DFT results

[GGA-PBEsol] Rh2 Sc7 Se2, slab cut parallel to the (010) plane, ~14 Å thick, indexed on the ordered crystal's axes: D(E) averaged from about 0.2 eV below to about 0.2 eV above EF = 0.974 states/eV per atom